| Compound | Space group | System | Functional | Remark | Result |
|---|---|---|---|---|---|
| SrSnS2(100) surface | Pmn21, #31 | 4.1 Å film | r2SCAN | - | E_vac − E_VBM 4.6 eV |
| LaRu2Ga3 | P6/mmm, #191 | Zn substituting for Ga (ZnGa), 1 in 18 | PET-MAD-S 1.6 (machine-learned potential) | - | substitutional energy 0.6 eV |
| cubic boron nitride | - | - | r2SCAN | - | 50th-percentile optical transition energy 13.00 eV |
| Cu8Li3Zn3 | C2/m, #12 | - | SG4 | doubtful: it includes the strain energy of another functional's geometry | E_form -0.1 eV per atom |
| Ti6CoSe2 | P31m, #157 | neutral antisite Co on the Se sublattice (CoSe), 27-atom cell | HSE06 | - | D(E) averaged from about 0.4 eV below to about 0.4 eV above EF 0.584 states/eV per atom |
| Ti4NiGaN2(11-20) surface | P-6m2, #187 | 7.4 Å film | HSE06 | - | theoretical bandgap 0.0 eV |
| Zr2IrP | P21/m | (010) surface, 5.7 Å film | PET-OMAD-S (machine-learned potential) | - | surface formation energy 1.9 J/m² |
| Nb2Se | P4/nmm | - | LDA | - | D(E) averaged from about 0.2 eV below to about 0.2 eV above EF 0.649 states/eV per atom |
| YScC3N6 | Cm | - | PBEsol | - | isotropic aggregate VS 3.869 km/s; Debye temperature ΘD from the average sound velocity 569.2 K |
| Pt2CuAl | P4/mmm, #123 | - | WC | - | D(E) averaged from about 0.4 eV below to about 0.4 eV above EF 0.209 states/eV per atom |
| InMn2GaO6 | R3, #146 | N substituting for O (NO) (3-fold site), 1 in 24 | PBEsol | - | substitutional energy 2.9 eV |
| HgBi2(10-10) surface | P-3m1, #164 | 11.7 Å film | r2SCAN+D3(BJ)+SOC | - | theoretical bandgap 0.0 eV |
| NiBi | Cmcm | - | LDA | - | D(E) averaged from about 0.4 eV below to about 0.4 eV above EF 0.681 states/eV per atom |
| Y6BS5(100) surface | C2/m, #12 | 9.4 Å film | HISS | - | theoretical bandgap 0.0 eV |
| alpha-Sn | Fd-3m | Br substituting for Sn, 1 in 32 | HSE06 | doubtful: it includes the strain energy of another functional's geometry | substitutional energy 1.2 eV |
| WMoS2Te2 | P-3m1, #164 | neutral vacancy on the Te sublattice (VTe) (site 2 of 2), 48-atom cell, from the pure elements | rVV10 | - | E_form 1.6 eV |